{"compound": "Sc4NiIrCu2", "space_group": "No. 166", "system": "193Ir Mössbauer resonance", "method": "r2SCAN meta-GGA", "isomer shift against Ir metal (Ir) [mm/s]": 2.13}
{"compound": "Zr2Co3Si", "space_group": "No. 194", "method": "r2SCAN meta-GGA", "plasma frequency [eV]": 3.18, "rms Fermi velocity [×10⁵ m/s]": 2.68, "resistivity times mean free path [×10⁻¹⁶ Ω m²]": 13.9, "lowest plasma frequency [eV]": 2.59, "highest plasma frequency [eV]": 4.10, "resistivity times mean free path along best axis [×10⁻¹⁶ Ω m²]": 8.42}
{"compound": "Zr2AuGe2", "space_group": "No. 127", "method": "r2SCAN meta-GGA", "field gradient Vzz (Zr) [×10²¹ V/m²]": 3.20, "field gradient's asymmetry (Zr)": 0.71, "quadrupole coupling size (Zr) [MHz]": 13.6, "highest NQR line (Zr) [MHz]": 3.78, "field gradient Vzz (Ge) [×10²¹ V/m²]": -11.2, "field gradient's asymmetry (Ge)": 0.11}
{"compound": "YbPtO3", "space_group": "No. 63", "method": "HSE06 hybrid DFT", "calculated least direct gap [eV]": 0.73}
{"compound": "rubidium rhodizonate", "space_group": "No. 12", "method": "r2SCAN meta-GGA", "calculated least direct gap [eV]": 1.15}
{"compound": "AuInSe2", "space_group": "No. 113", "method": "r2SCAN+rVV10", "bulk over shear modulus": 2.86, "longitudinal sound speed [km/s]": 2.49, "transverse sound speed [km/s]": 1.22, "mean sound speed [km/s]": 1.37, "Debye temperature [K]": 136, "minimum lattice thermal conductivity [W/(m K)]": 0.31}
{"compound": "Sc2NiPt3Ga2", "space_group": "No. 156", "method": "r2SCAN meta-GGA", "volume [Å³/atom]": 16}
{"compound": "Ni2PdGa3", "space_group": "No. 123", "method": "r2SCAN meta-GGA", "shear modulus [GPa]": 44.8, "Young's modulus [GPa]": 124, "Poisson ratio": 0.38, "density [g/cm³]": 9.38, "hydrostatic bulk modulus [GPa]": 172, "universal anisotropy index": 2.8}
{"compound": "nickel tantalate", "space_group": "No. 60", "method": "r2SCAN+U", "magnetic moment [μB/atom]": 0.2}
{"compound": "In3Ga7Sn2", "space_group": "No. 10", "method": "r2SCAN meta-GGA", "states at the Fermi level per eV per atom of its element (In 5s)": 0.11, "states at the Fermi level per eV per atom of its element (In 5p)": 0.28, "states at the Fermi level per eV per atom of its element (Ga 4s)": 0.090, "states at the Fermi level per eV per atom of its element (Ga 4p)": 0.31, "states at the Fermi level per eV per atom of its element (Sn 5s)": 0.083, "states at the Fermi level per eV per atom of its element (Sn 5p)": 0.43}
{"compound": "Cu2TaS4", "space_group": "No. 111", "method": "r2SCAN+rVV10", "states at the Fermi level per eV per atom of its element (Cu 3d)": 0.47, "states at the Fermi level per eV per atom of its element (Ta 5d)": 0.059, "states at the Fermi level per eV per atom of its element (S 3p)": 0.49}
{"compound": "Nb2V5Mo5", "space_group": "No. 12", "method": "r2SCAN meta-GGA", "elastic constant (C46) [GPa]": 15.4}
{"compound": "PbNi3(P2O7)2", "space_group": "No. 14", "method": "r2SCAN+U", "distance to the next valence band of its spin [eV]": 0.07}
{"compound": "ZnTi4N3", "space_group": "No. 194", "method": "r2SCAN meta-GGA", "field gradient Vzz (Zn) [×10²¹ V/m²]": -9.07, "field gradient's asymmetry (Zn)": 0.00, "quadrupole coupling size (Zn) [MHz]": 26.8, "highest NQR line (Zn) [MHz]": 8.03}
{"compound": "LaRhAl4", "space_group": "Pmma", "method": "r2SCAN meta-GGA", "volume [Å³/atom]": 19}
{"compound": "Rb2GaBS4", "space_group": "No. 70", "method": "r2SCAN+rVV10", "electron effective mass [m_e]": 0.76}